Density: calculated and measured

Fe3(PO4)2·8H2O (C2/m). In the lab it is 2.68 g/cm³. Calculations give 2.79 g/cm³ with r²SCAN+U+rVV10.

Ca3GaAs3 (Pnma). Measurements give 4.02 g/cm³ (orthorhombic, calculated from X-ray cell). Calculations give 4.06 g/cm³ with r²SCAN+rVV10, 4.01 g/cm³ with r²SCAN, 4.01 g/cm³ with r²SCANh and 3.98 g/cm³ with HSE.

alpha-ZnP2. Measurements give 3.51 g/cm³ (tetragonal). Calculations give 3.53 g/cm³ with HSE, 3.59 g/cm³ with r²SCAN, 3.62 g/cm³ with r²SCAN+rVV10 and 3.644 g/cm³ with GGA-PBEsol.

monoclinic CoAs2. Experiment gives 7.479 g/cm³ (deformed marcasite, 299 K). Calculations give 7.38 g/cm³ with GGA-PBE, 7.54 g/cm³ with r²SCAN, 7.61 g/cm³ with r²SCAN+rVV10 and 7.687 g/cm³ with GGA-PBEsol.

fcc Pr (Fm-3m). In the lab it is 6.805 g/cm³ (β (fcc), X-ray diffraction). Calculations give 6.38 g/cm³ with r²SCAN and 6.54 g/cm³ with r²SCAN+rVV10.

mawsonite Cu6Fe2SnS8. In the lab it is 4.65 g/cm³ (mawsonite, X-ray density, X-ray diffraction). Calculations give 4.67 g/cm³ with GGA-PBE and 4.73 g/cm³ with r²SCAN.

Ti(HPO4)2·H2O (P21/c). Measurements give 2.61 g/cm³ (α). Calculations give 2.72 g/cm³ with r²SCAN+rVV10.

ε-Cu15Si4. In the lab it is 7.78 g/cm³ (cubic). Calculations give 7.97 g/cm³ with r²SCAN.

CuB2O4 (I-42d). In the lab it is 3.859 g/cm³ (298 K) and 3.86 g/cm³ (powder). Calculations give 4.01 g/cm³ with r²SCAN, 4 g/cm³ with r²SCAN+U and 4.03 g/cm³ with r²SCAN+U+rVV10.

TcSi (P213). In the lab it is 7.848 g/cm³ (X-ray). Calculations give 7.91 g/cm³ with revTPSS, 7.84 g/cm³ with r²SCAN, 7.73 g/cm³ with derived from the RPA on the volume (on r²SCAN's orbitals) and 7.916 g/cm³ with GGA-PBEsol.

KAlAs2O7 (P-1). Experiment gives 3.712 g/cm³ (triclinic, calculated from lattice parameters, X-ray diffraction). Calculations give 3.76 g/cm³ with r²SCAN+rVV10 and 3.69 g/cm³ with r²SCAN.

PbFCl-type UOCl. Measurements give 8.78 g/cm³ (tetragonal). Calculations give 8.49 g/cm³ with r²SCAN+U.

CaGa2P2 (P63/mmc). Experiment gives 3.853 g/cm³ (hexagonal, single crystal, 200 K, X-ray density). Calculations give 3.83 g/cm³ with r²SCAN, 3.81 g/cm³ with rev-vdW-DF2, 3.741 g/cm³ with GGA-PBE, 3.8 g/cm³ with HSE and 3.87 g/cm³ with r²SCAN+rVV10.

tainiolite-1M (KLiMg2Si4O10F2). In the lab it is 2.82 g/cm³ (taeniolite). Calculations give 2.91 g/cm³ with r²SCAN+rVV10.

cubic double perovskite Sr2MnMoO6 (Fm-3m). Measurements give 5.516 g/cm³ ((NH4)3FeF6 type, X-ray density). Calculations give 5.46 g/cm³ with HSE, 5.628 g/cm³ with r²SCAN and 5.41 g/cm³ with r²SCAN+U.

β-In2S3. Measurements give 4.63 g/cm³ (β, 300 K), 4.613 g/cm³ (β, single crystal) and 4.61 g/cm³ (β). Calculations give 4.694 g/cm³ with DFT-LDA, 4.51 g/cm³ with HSE, 4.57 g/cm³ with r²SCAN+rVV10, 4.5 g/cm³ with r²SCAN and 4.53 g/cm³ with r²SCANh.